First-principles data

According to r2SCAN with HSE06 band edges, Sn on La's site in cubic La2O3 (Ia-3) (on the 8a site with 6 O neighbours at a mean 2.45 Å, with the pure elements as reservoirs) (remark: not checked against measurements) has a defect formation energy E^f for a mid-gap Fermi level of 5.19 eV and a most stable charge state with the Fermi level at midgap of 1 e.
According to rev-vdW-DF2 on r2SCAN+rVV10 geometries, one He atom in amorphous-phase Hf2Si2O5N2 (remark: not checked against measurements; a learned potential made the glass; in some cells a structure isn't fully relaxed) has an E_sol (most stable site, vs. free gas, < 0 if bound, median of 5 cells) of 0.00 eV.
At the r2SCAN+rVV10 with HSE06 band edges level, interstitial Cr in BiSbTe3 (P2/m) (an ordered alloy, with the pure elements as reservoirs) (remark: an unsure finite-size correction; a lower state may be missing; not checked against measurements) shows a defect formation energy E^f for a mid-gap Fermi level of 0.51 eV and a most stable charge state with the Fermi level at midgap of 1 e.
At the PBEsol on r2SCAN+rVV10 geometries level, a freestanding (111)-oriented nonpolar Pbcn HfO2 thin film with a thickness of 5 cation layers (orientation given for a 4.9 × 5.7 × 5.2 Å bulk cell, each surface carrying 4 adsorbed H2O per 48 Å²) (remark: the same calculation in r2SCAN+rVV10 missed its lab check; the bare film is only metastable) shows an average adsorption energy E_ads per H2O molecule, referenced to the clean slab (negative if favourable) of -1.343 eV.
At the harmonic transition-state theory on RPBE//rev-vdW-DF2 level, the loss of one H atom from adsorbed (CH3)3CNH2 to the Ru(0001) surface, leaving CH3C(CH2)(CH3)NH2* and H*, at a fluorine precoverage of 11.8 atoms per nm² (in-plane cell area 1.02 nm²) (remark: the barrier may be too high, as the path starts above the reactants' lowest state; any barrier to entering the layer is left out; may be too fast, as any rise to the separated fragments isn't counted) shows a log10(reaction probability per collision from the gas) at 300 °C, site blocking by the layer ignored of -19.9.
According to rev-vdW-DF2, an ordered monolayer of the carboxylic acid C13H23F3O2 (R-COOH → RCOO* + H*, R = 12,12,12-trifluorododecyl, H* on a surface anion) on adsorbate-free rutile-type SnO2(110) (areal density 2.33 nm⁻², 1-molecule supercell) (remark: this kind of calculation missed its lab check; sensitive to the slab's thickness; such changes were mostly too negative) has a work function change upon coating (vacuum level shift, no band bending) of -1.06 eV.
According to RPBE on rescaled rev-vdW-DF2 geometries, W in place of one N atom in the top plane of the TiN(100) surface (W relaxes off the site) (remark: the same calculation in rev-vdW-DF2 missed its lab check on pure metals) has a substitution energy of W for N, W from solid W, N returned to gaseous NH3 minus 3/2 H2 of 5.20 eV and an E_seg (vs. equivalent site 4.3 Å deep, negative when this site is preferred) of -4.87 eV.
According to r2SCAN ΔSCF, an In atom (neighbours O at 2.05, 2.06, 2.13, 2.24 and 2.25 Å; nearest metal In at 3.10 Å; 3.58 Å from the defect) at an O vacancy (charge +2; the missing O was bonded to 2 In and 1 Ga; nearest metals Ga at 1.3 Å, In at 2.4 Å, In at 2.5 Å, Zn at 2.9 Å and In at 3.3 Å) in a-In–Ga–Zn–O with cation ratio In:Ga:Zn = 10:1:1 (remark: not checked against measurements; a learned potential made the glass; includes a lasting rearrangement of the glass; without the cell's charged background, about 0.2 eV higher per unit of positive charge) has an In 3d binding energy relative to the average for indium in the defect-free film of -0.17 eV.